Simulation summary

compound & case & theory & remark & result \\
\hline
amorphous Al2O3 with 7.2 OH per nm² & tricarbonyl(trimethylenemethane)ruthenium adsorbed on a full inhibitor layer of bis(dimethylamino)dimethylsilane (bound by SiMe2(NMe2)2 + H* → SiC4H12N* + C2H7N; 1.8 per nm²), less one molecule per cell,, 1.11 nm² cell & transition-state theory on rev-vdW-DF2//r2SCAN+rVV10 & not checked against measurements; one patch of a glass that a learned potential made; the slab has a lower form; with estimated vibrations & Arrhenius activation energy for molecular desorption (250 °C) 0.57 eV; 150 °C rate constant for desorption as the intact molecule, as log10(k/s⁻¹) 10.8; 250 °C rate constant for desorption as the intact molecule, as log10(k/s⁻¹) 12.1; 350 °C rate constant for desorption as the intact molecule, as log10(k/s⁻¹) 13.0 \\
amorphous Ta2O5 with 4.7 OH per nm² & tetrakis(dimethylamido)hafnium adsorbed on a full inhibitor layer of butylphosphonic acid (bound by BuPO3H2 + OH* → PC4H10O3* + H2O; 4.7 per nm²), less one molecule per cell,, 1.27 nm² cell & transition-state theory on HSE06-D3(BJ)//r2SCAN+rVV10 & not checked against measurements; one patch of a glass that a learned potential made; the reference layer relaxed to a lower form; the slab has a lower form; with estimated vibrations & Arrhenius activation energy for molecular desorption (250 °C) 0.77 eV; 150 °C rate constant for desorption as the intact molecule, as log10(k/s⁻¹) 9.9; 250 °C rate constant for desorption as the intact molecule, as log10(k/s⁻¹) 11.7; 350 °C rate constant for desorption as the intact molecule, as log10(k/s⁻¹) 12.8 \\
clean (110) facet of Mo & butyl(dimethylamino)dimethylsilane adsorbed, slab cell with a surface area of 1.12 nm² & transition-state theory on optB88-vdW//r2SCAN+rVV10 & not checked against measurements; crowded by its periodic images & Arrhenius activation energy for molecular desorption (250 °C) 1.49 eV; 150 °C rate constant for desorption as the intact molecule, as log10(k/s⁻¹) 2.3; 250 °C rate constant for desorption as the intact molecule, as log10(k/s⁻¹) 5.7; 350 °C rate constant for desorption as the intact molecule, as log10(k/s⁻¹) 8.0; 450 °C rate constant for desorption as the intact molecule, as log10(k/s⁻¹) 9.6 \\
dried amorphous SiO$_2$ surface exposing strained Si sites (free OH density 1.4 nm⁻²) & B2H6 adsorbed, slab cell with a surface area of 1.45 nm² & transition-state theory on HSE06-D3(BJ)//r2SCAN+rVV10 & not checked against measurements; one patch of a glass that a learned potential made; the slab has a lower form & Arrhenius activation energy for molecular desorption (250 °C) 0.34 eV; 150 °C rate constant for desorption as the intact molecule, as log10(k/s⁻¹) 10.3; 250 °C rate constant for desorption as the intact molecule, as log10(k/s⁻¹) 11.1; 350 °C rate constant for desorption as the intact molecule, as log10(k/s⁻¹) 11.6; 450 °C rate constant for desorption as the intact molecule, as log10(k/s⁻¹) 11.9 \\
Si(100)-(2×1), with one H on each dimer atom & bis(2,4-dimethylpentadienyl)ruthenium adsorbed, 1.18 nm² cell & transition-state theory on optB88-vdW//r2SCAN+rVV10 & not checked against measurements; crowded by its periodic images & Arrhenius activation energy for molecular desorption (250 °C) 0.70 eV; 150 °C rate constant for desorption as the intact molecule, as log10(k/s⁻¹) 9.1; 250 °C rate constant for desorption as the intact molecule, as log10(k/s⁻¹) 10.7; 350 °C rate constant for desorption as the intact molecule, as log10(k/s⁻¹) 11.8; 450 °C rate constant for desorption as the intact molecule, as log10(k/s⁻¹) 12.5 \\
bare Ru(0001) & HfCl4 adsorbed on a full inhibitor layer of thiophene (bound by thiophene → C4H4S*; 2.5 per nm²), 1.57 nm² cell & transition-state theory on rev-vdW-DF2//r2SCAN+rVV10 & not checked against measurements; with estimated vibrations & Arrhenius activation energy for molecular desorption (250 °C) 0.81 eV; 150 °C rate constant for desorption as the intact molecule, as log10(k/s⁻¹) 7.9; 250 °C rate constant for desorption as the intact molecule, as log10(k/s⁻¹) 9.8; 350 °C rate constant for desorption as the intact molecule, as log10(k/s⁻¹) 11.0 \\
clean (110) facet of W & bis(cyclopentadienyl)dimethylhafnium adsorbed on a full inhibitor layer of 3-hexyne (bound by hexyne → C6H9* + ½ H2; 3.4 per nm²), less one molecule per cell,, slab cell with a surface area of 1.48 nm² & transition-state theory on rev-vdW-DF2//r2SCAN+rVV10 & not checked against measurements; with estimated vibrations & Arrhenius activation energy for molecular desorption (250 °C) 0.56 eV; 150 °C rate constant for desorption as the intact molecule, as log10(k/s⁻¹) 11.2; 250 °C rate constant for desorption as the intact molecule, as log10(k/s⁻¹) 12.4 \\
a-Si$_3$N$_4$ slab terminated by NH$_2$ (4.3 nm⁻²) and NH (4.3 nm⁻²) & (cyclopentadienyl)tris(dimethylamido)hafnium adsorbed on a full inhibitor layer of benzotriazole (bound by benzotriazole + NH2* → C6H4N3* + NH3; 3.4 per nm²), less one molecule per cell,, slab cell with a surface area of 1.16 nm² & transition-state theory on rev-vdW-DF2//r2SCAN+rVV10 & not checked against measurements; one patch of a glass that a learned potential made; the slab has a lower form; with estimated vibrations & Arrhenius activation energy for molecular desorption (250 °C) 0.70 eV; 150 °C rate constant for desorption as the intact molecule, as log10(k/s⁻¹) 10.8; 250 °C rate constant for desorption as the intact molecule, as log10(k/s⁻¹) 12.4 \\
bare TiN(100) & RuO4 adsorbed on a full inhibitor layer of HCOOH (bound by HCOOH → CHO2* + ½ H2; 5.6 per nm²), 1.78 nm² cell & transition-state theory on rev-vdW-DF2//r2SCAN+rVV10 & not checked against measurements; its electronic state is in doubt; the adsorbed precursor is ionized, so this holds only at about one per cell; with estimated vibrations & Arrhenius activation energy for molecular desorption (250 °C) 0.63 eV; 150 °C rate constant for desorption as the intact molecule, as log10(k/s⁻¹) 7.9; 250 °C rate constant for desorption as the intact molecule, as log10(k/s⁻¹) 9.3; 350 °C rate constant for desorption as the intact molecule, as log10(k/s⁻¹) 10.3 \\
clean (111) facet of Cu & tetrakis(dimethylamido)hafnium adsorbed on a full inhibitor layer of iodoethane (bound by EtI → C2H5* + I*; 2.7 per nm²), less one molecule per cell,, slab cell with a surface area of 1.48 nm² & transition-state theory on r2SCAN+rVV10 & not checked against measurements; with estimated vibrations & Arrhenius activation energy for molecular desorption (250 °C) 0.98 eV; log₁₀ of the Arrhenius prefactor for desorption of the intact molecule, in s⁻¹, at 250 °C 19.1; 150 °C rate constant for desorption as the intact molecule, as log10(k/s⁻¹) 7.3; 250 °C rate constant for desorption as the intact molecule, as log10(k/s⁻¹) 9.6; 350 °C rate constant for desorption as the intact molecule, as log10(k/s⁻¹) 11.1 \\
amorphous HfO2 with 6.7 OH per nm² & methylsilane adsorbed, 1.19 nm² cell & transition-state theory on r2SCAN+rVV10 & not checked against measurements; one patch of a glass that a learned potential made & Arrhenius activation energy for molecular desorption (250 °C) 0.48 eV; log₁₀ of the Arrhenius prefactor for desorption of the intact molecule, in s⁻¹, at 250 °C 15.6; 150 °C rate constant for desorption as the intact molecule, as log10(k/s⁻¹) 9.8; 250 °C rate constant for desorption as the intact molecule, as log10(k/s⁻¹) 11.0; 350 °C rate constant for desorption as the intact molecule, as log10(k/s⁻¹) 11.7; 450 °C rate constant for desorption as the intact molecule, as log10(k/s⁻¹) 12.2 \\
AlN(0001) with every outermost Al atom capped, 75% by NH$_2$ and 25% by NH$_3$ & dimethylbis(methylcyclopentadienyl)hafnium adsorbed, slab cell with a surface area of 1.00 nm² & transition-state theory on optB88-vdW//r2SCAN+rVV10 & not checked against measurements; the polar slab has an unscreened field & Arrhenius activation energy for molecular desorption (250 °C) 0.83 eV; 150 °C rate constant for desorption as the intact molecule, as log10(k/s⁻¹) 7.5; 250 °C rate constant for desorption as the intact molecule, as log10(k/s⁻¹) 9.4; 350 °C rate constant for desorption as the intact molecule, as log10(k/s⁻¹) 10.7; 450 °C rate constant for desorption as the intact molecule, as log10(k/s⁻¹) 11.6 \\